Calculated properties

ωB97M-V/SMD//B3LYP-D4 predicts that Si-N bond scission by aqueous H3PO4 in Si(NH2)3-NHSi(OH)3 (a model cluster for Si3N4) (extra explicit waters: 3, etchant: 1 M, mechanism: associative) (remark: this method missed its lab check; the change with temperature is unreliable; probably overstates the barrier, as another protonated group would leave first; ωB97M-V's Si-N barriers are far below those from measured etch rates) has an activation free energy at 80 °C (largest rise from the reactants or any earlier minimum) of 58.3 kJ/mol, a common logarithm of the transition-state theory (TST) rate per bond per second in 1 molar etchant at 80 °C of 4.2, an activation free energy at 160 °C (largest rise from the reactants or any earlier minimum) of 61.3 kJ/mol and a common logarithm of the transition-state theory (TST) rate per bond per second in 1 molar etchant at 160 °C of 5.6.

ωB97M-V/SMD//B3LYP-D4 predicts that the aqueous-phase oxidation of the germanium–silicon bond in Ge(SiH3)(OH)2-SiH3 (a model cluster for SiGe) using H2O2 as the oxidant along with NH3 (nonconcerted oxidation, 3 additional explicit H₂O, 1 M preformed etchant complex) (remark: this method missed its lab check; the change with temperature is unreliable; ωB97M-V's barriers for Ge and SiGe are far above those from measured etch rates) has an activation free energy at 80 °C (largest rise from the reactants or any earlier minimum) of 76.3 kJ/mol and a log10 k (Eyring, per bond, k in s⁻¹, 80 °C, 1 M preassociated etchant) of 1.6.

ωB97M-V/SMD//B3LYP-D4 gives the aqueous cleavage of the Ge-O bond of Ge(OH)3-OSiH3 (a cluster model of SiGe's oxide) by NH2OH (by its O) (3 further explicit waters, etchant at 1 mol/L, associative path) (remark: this method missed its lab check; the change with temperature is unreliable) an activation free energy at 80 °C (largest rise from the reactants or any earlier minimum) of 71.3 kJ/mol and a common logarithm of the transition-state theory (TST) rate per bond per second in 1 molar etchant at 80 °C of 2.3.

ωB97M-V/SMD//B3LYP-D4 gives the cleavage of the Ge–Ge bond in GeH(GeH3)(OH)-GeH3 (Ge cluster model) by HF in aqueous solution (microsolvated by 3 additional H2O, c(etchant) = 1 mol/L, direct path without an adduct) (remark: this method missed its lab check; the change with temperature is unreliable; ωB97M-V's barriers for Ge and SiGe are far above those from measured etch rates) an activation free energy at 80 °C (largest rise from the reactants or any earlier minimum) of 143.6 kJ/mol and a common logarithm of the transition-state theory (TST) rate per bond per second in 1 molar etchant at 80 °C of -8.4.

ωB97M-V/SMD//B3LYP-D4 predicts that the aqueous cleavage of the Si-N bond of Si(OH)3-NHSiH3 (a cluster model of silicon nitride) by water (helped by NH3) (3 further explicit waters, etchant at 1 mol/L, associative path) (remark: this method missed its lab check; the change with temperature is unreliable; ωB97M-V's Si-N barriers are far below those from measured etch rates) has an activation free energy at 80 °C (largest rise from the reactants or any earlier minimum) of 71.1 kJ/mol and a common logarithm of the transition-state theory (TST) rate per bond per second in 1 molar etchant at 80 °C of 2.3.

ωB97M-V/SMD//B3LYP-D4 predicts that the aqueous cleavage of the Ga-O bond of [Ga(H2O)5-OH2]³⁺ by water (3 further explicit waters, in pure water, water exchange) (remark: this method missed its lab check; the change with temperature is unreliable; continuum solvation is poor at so high a charge; ωB97M-V's barriers on metals are below measured ones) has an activation free energy at 80 °C (largest rise from the reactants or any earlier minimum) of 53.2 kJ/mol, a log10 of the per-bond transition state theory rate in s⁻¹ at 80 °C in pure H2O of 5.0, an activation free energy at 160 °C (largest rise from the reactants or any earlier minimum) of 54.5 kJ/mol and a log10 of the per-bond transition state theory rate in s⁻¹ at 160 °C in pure H2O of 6.4.

ωB97M-V/SMD//B3LYP-D4 predicts that the cleavage of the Si–O bond by H2O2 (O–O bond retained) in water for the Si(OSiH3)2F-OSiH3 cluster model of SiO2 (extra explicit waters: 3, etchant: 1 M, mechanism: associative) (remark: this method missed its lab check; the change with temperature is unreliable) has an activation free energy at 80 °C (largest rise from the reactants or any earlier minimum) of 91.8 kJ/mol and a common logarithm of the transition-state theory (TST) rate per bond per second in 1 molar etchant at 80 °C of -0.7.

ωB97M-V/SMD//B3LYP-D4 gives the aqueous cleavage of the Si-F bond of Si(OSiH3)2(OH)-F (a cluster model of fluorinated SiO2) by water (+3 explicit H2O, pure H2O, associative) (remark: this method missed its lab check; the change with temperature is unreliable) an activation free energy at 80 °C (largest rise from the reactants or any earlier minimum) of 75.2 kJ/mol, a log10 of the per-bond transition state theory rate in s⁻¹ at 80 °C in pure H2O of 1.7, an activation free energy at 160 °C (largest rise from the reactants or any earlier minimum) of 90.7 kJ/mol and a log10 of the per-bond transition state theory rate in s⁻¹ at 160 °C in pure H2O of 2.0.

ωB97M-V/SMD//B3LYP-D4 predicts that the aqueous-phase reaction of F⁻/NH4⁺ with the low-k OSG model cluster Si(CH3)3–OSiH3 that breaks the Si–O bond (explicit solvation by 3 extra waters, 1 molar etchant in preassociated form, associative channel) (remark: this method missed its lab check; the change with temperature is unreliable) has an activation free energy at 80 °C (largest rise from the reactants or any earlier minimum) of 91.4 kJ/mol and a log10 k (Eyring, per bond, k in s⁻¹, 80 °C, 1 M preassociated etchant) of -0.6.

ωB97M-V/SMD//B3LYP-D4 gives the breaking of the Ge-O bond in a cluster model of GeO2, GeCl2(OH)-OGeH3, on reaction with HF in the aqueous phase (extra explicit waters: 3, etchant: 1 M, mechanism: associative) (remark: this method missed its lab check; the change with temperature is unreliable; the vibrations don't confirm a saddle) an activation free energy at 80 °C (largest rise from the reactants or any earlier minimum) of 51.1 kJ/mol and a common logarithm of the transition-state theory (TST) rate per bond per second in 1 molar etchant at 80 °C of 5.3.

ωB97M-V/SMD//B3LYP-D4 gives the wet-etch step in which aqueous F⁻ breaks the Si-O bond of the SiO2 cluster model Si(OH)3-OSiH3 (no further explicit waters, etchant at 1 mol/L, associative path) (remark: this method missed its lab check; the change with temperature is unreliable; with so few waters the separated reactants lie too high, so the etchant seems too reactive) an activation free energy at 80 °C (largest rise from the reactants or any earlier minimum) of 43.6 kJ/mol and a common logarithm of the transition-state theory (TST) rate per bond per second in 1 molar etchant at 80 °C of 6.4.

ωB97M-V/SMD//B3LYP-D4 predicts that the oxidation by aqueous HO2⁻ of the Si-Si bond at a (100)-like Si(OH)F-Si edge site of the H-terminated Si10 cage model of silicon (1 M etchant, +3 explicit H2O, multi-step oxidation) (remark: this method missed its lab check; the change with temperature is unreliable; rough, as its top isn't a saddle) has an activation free energy at 80 °C (largest rise from the reactants or any earlier minimum) of 38.0 kJ/mol and a common logarithm of the transition-state theory (TST) rate per bond per second in 1 molar etchant at 80 °C of 7.2.

ωB97M-V/SMD//B3LYP-D4 predicts that the breaking of the Si-O bond in a cluster model of SiO2, Si(OH)3-OSiH3, on reaction with OH⁻ in the aqueous phase (no further explicit waters, etchant at 1 mol/L, associative path) (remark: this method missed its lab check; the change with temperature is unreliable; with so few waters the separated reactants lie too high, so the etchant seems too reactive) has an activation free energy at 80 °C (largest rise from the reactants or any earlier minimum) of 54.0 kJ/mol and a common logarithm of the transition-state theory (TST) rate per bond per second in 1 molar etchant at 80 °C of 4.9.

ωB97M-V/SMD//B3LYP-D4 gives the aqueous cleavage of the In-O bond of In(OH)2(H2O)-OSn(OH)3 (a cluster model of an oxide of In, Ga, Zn or Sn, such as IGZO or ITO) by HCl (3 extra explicit H2O, [preassociated etchant] = 1 M, via initial coordination of the entering group to the metal) (remark: this method missed its lab check; the change with temperature is unreliable; the metal has fewer neighbors than in many solids, so may react far more easily than its film; the metal may hold too few waters; ωB97M-V's barriers on metals are below measured ones; forms with a further bridge, which can be much lower, were left out) an activation free energy at 80 °C (largest rise from the reactants or any earlier minimum) of 49.0 kJ/mol and a log10 k (Eyring, per bond, k in s⁻¹, 80 °C, 1 M preassociated etchant) of 5.6.

ωB97M-V/SMD//B3LYP-D4 gives Si-Si bond cleavage in SiH2(OH)-SiH2F (a cluster model of silicon) by OH⁻ in aqueous solution (extra explicit waters: 3, etchant: 1 M, mechanism: associative) (remark: this method missed its lab check; the change with temperature is unreliable) an activation free energy at 80 °C (largest rise from the reactants or any earlier minimum) of 44.8 kJ/mol and a common logarithm of the transition-state theory (TST) rate per bond per second in 1 molar etchant at 80 °C of 6.2.

ωB97M-V/SMD//B3LYP-D4 gives the hydrolysis of the Si–O bond of Si(CH3)2(OH)-OSiH3 (a low-k organosilicate cluster model) in aqueous solution (+3 explicit H2O, pure H2O, associative) (remark: this method missed its lab check; the change with temperature is unreliable) an activation free energy at 80 °C (largest rise from the reactants or any earlier minimum) of 139.7 kJ/mol, a log10 of the per-bond transition state theory rate in s⁻¹ at 80 °C in pure H2O of -7.8, an activation free energy at 160 °C (largest rise from the reactants or any earlier minimum) of 154.9 kJ/mol and a log10 of the per-bond transition state theory rate in s⁻¹ at 160 °C in pure H2O of -5.7.